{"formula": "rhombohedral AuInLi4Pb2", "sg": "R-3m, rhombohedral", "xc": "revPBE", "remark": "doubtful: it includes the strain energy of another functional's geometry", "heat of formation [eV atom⁻¹]": -0.3}
{"formula": "orthorhombic palladium monosilicide", "xc": "DFT (LDA)", "heat of formation [eV atom⁻¹]": -0.6, "measured": "formation enthalpy = -57.7 kJ/mol (298 K)"}
{"formula": "GeCSi2O8", "sg": "P3", "xc": "DFT-PBE", "heat of formation [eV atom⁻¹]": -2.0}
{"formula": "rhombohedral Al2O6SrZr", "sg": "R32, rhombohedral", "xc": "LAK", "remark": "doubtful: it includes the strain energy of another functional's geometry", "heat of formation [eV atom⁻¹]": -3.3}
{"formula": "monoclinic AlAs2In3P2", "sg": "Pm, monoclinic", "xc": "PET-OMat-S (machine-learned potential)", "heat of formation [eV atom⁻¹]": -0.3}
{"formula": "AuF2", "sg": "Pbca", "xc": "SevenNet-l3i5 (machine-learned potential)", "remark": "doubtful: it includes the strain energy of another functional's geometry", "heat of formation [eV atom⁻¹]": -0.9}
{"formula": "monoclinic O9Ti3Tl2V", "sg": "C2/m, monoclinic", "xc": "PBE+U", "heat of formation [eV atom⁻¹]": -2.8}
{"formula": "orthorhombic Hf2O8TiZr", "sg": "Pmm2, orthorhombic", "xc": "DFT-PBE", "heat of formation [eV atom⁻¹]": -3.3}
{"formula": "tetragonal O4Sn3Zn", "sg": "P4mm, tetragonal", "xc": "optB88-vdW", "heat of formation [eV atom⁻¹]": -1.4}
{"formula": "rhombohedral LiNaNb2O6", "sg": "R3, rhombohedral", "xc": "DFT-PBE", "heat of formation [eV atom⁻¹]": -2.5}
{"formula": "tetragonal C2GeSn3", "sg": "I-4m2, tetragonal", "xc": "DFT-PBE", "heat of formation [eV atom⁻¹]": 0.7}
{"formula": "rock-salt VN", "sg": "Fm-3m", "xc": "DFT-PBE", "heat of formation [eV atom⁻¹]": -1.0, "measured": "formation enthalpy = -217.1 kJ/mol (298.15 K)"}
{"formula": "orthorhombic InNPb2", "sg": "Cmcm, orthorhombic", "xc": "DFT-PBE", "heat of formation [eV atom⁻¹]": 0.4}
{"formula": "tetragonal Ba2NbO6Y", "sg": "P4/mmm, tetragonal", "xc": "SevenNet-l3i5 (machine-learned potential)", "heat of formation [eV atom⁻¹]": -2.9}
{"formula": "tetragonal MoO12W3", "sg": "I4mm, tetragonal", "xc": "DFT (LDA)", "heat of formation [eV atom⁻¹]": -2.4}
{"formula": "trigonal Ca2F6Sr", "sg": "P-3m1, trigonal", "xc": "SevenNet-l3i5 (machine-learned potential)", "heat of formation [eV atom⁻¹]": -4.0}
{"formula": "trigonal Ge7Sn", "sg": "P3m1, trigonal", "xc": "DFT-PBEsol", "heat of formation [eV atom⁻¹]": 0.0}
{"formula": "tetragonal HfO6Sr2Zr", "sg": "P4mm, tetragonal", "xc": "SevenNet-0 (machine-learned potential)", "heat of formation [eV atom⁻¹]": -3.3}
{"formula": "alpha-quartz germanium dioxide", "sg": "P3_121, trigonal", "xc": "DFT-PBE", "heat of formation [eV atom⁻¹]": -1.5, "measured": "formation enthalpy = -551 kJ/mol (hexagonal, 298 K)"}
{"formula": "monoclinic BInN4Sc2", "sg": "P2/m, monoclinic", "xc": "DFT-r2SCAN", "remark": "doubtful: it includes the strain energy of another functional's geometry", "heat of formation [eV atom⁻¹]": -1.0}
{"formula": "S6Sn2Zr", "case": "sheet", "xc": "LAK", "remark": "doubtful: it includes the strain energy of another functional's geometry", "heat of formation [eV atom⁻¹]": -0.9}
{"formula": "monoclinic N6NbTa5", "sg": "Cm, monoclinic", "xc": "PET-MAD-S 1.6 (machine-learned potential)", "heat of formation [eV atom⁻¹]": -1.3}
{"formula": "rhombohedral As2PbSi", "sg": "R3m, rhombohedral", "xc": "PBE+D3(BJ)", "heat of formation [eV atom⁻¹]": 0.2}
{"formula": "orthorhombic Br3Cl3Cs2In2", "sg": "Fmm2, orthorhombic", "xc": "DFT (LDA)", "heat of formation [eV atom⁻¹]": -1.6}